Computed values

Crystal & System & Method & Remark & Quadrupole coupling C_Q of ⁷¹Ga [MHz] & Field-gradient asymmetry η \\
\hline
glassy InGaZnO₄ & Ga atom (neighbours O at 1.88, 1.91 and 1.96 Å; H at 1.67 and 1.77 Å; nearest metal Zn at 3.04 Å; 1.67 Å from the defect) at an O vacancy holding two H (charge 0; as two H on metals; the missing O was bonded to 3 In and 1 Ga; nearest metals Ga at 1.7 Å, In at 2.1 Å, In at 2.3 Å, In at 2.6 Å and Zn at 3.4 Å) & HSE06 on r2SCAN geometries & such values missed their lab check; a learned potential made the glass & 20.1 & 0.41 \\